Crystal	Space group	Case	Method	Result	measured
Pb7Se5Te2	No. 166	-	r²SCAN	harmonic average of the effective mass of holes over crystal directions 0.165 m0	-
zinc-blende BeTe	-	-	LDA	theoretical energy band gap 1.9 eV	band gap 2.8 eV (indirect)
Al2B4N3P3	No. 21	-	r²SCAN	a-axis length 4.504 Å; lattice constant b 13.43 Å; unit-cell parameter c 4.056 Å; ρ 3.143 g cm⁻³; mean NN distance 1.767 Å	-
ordered AlP0.5Sb0.5	No. 26	+2.4% [001] uniaxial strain, lateral dimensions fixed	HISS	theoretical energy band gap 1.8 eV	-